First-principles data

Q: What does rev-vdW-DF2 give for solid SeOF2 (molecular crystal, space group Pca21, 4 formula units per primitive cell) (remark: this method missed its lab check on differences between like compounds; the crystal's bond lengths may be wrong, to judge by measurements; this functional's sublimation energies depend on the pseudopotentials)?
A: The ΔE<sub>sub</sub> (static, no vibrations) is 66.7 kJ mol⁻¹, the Δ<sub>sub</sub>H at 298 K is 62.0 kJ mol⁻¹, the cohesive energy of the crystal relative to unrelaxed molecules is 76.6 kJ mol⁻¹ and the energy change upon gas-phase geometry optimization of a molecule extracted from the crystal is -9.9 kJ mol⁻¹.

Task: estimate the PBEsol on HSE06 geometries result for the (Na<sub>Zn</sub> + Li<sub>Zn</sub>) complex in ZnO (zinc(II) oxide) (charge -1, spin 1/2, about C1 symmetry, nucleus: Na with 4 O at 2.15 to 2.28 Å, part of the defect, 2.28 Å from the atom with the most spin).
Answer: ²³Na NQCC 2.00 MHz and net unpaired spin inside the atomic Voronoi polyhedron 0.006 electrons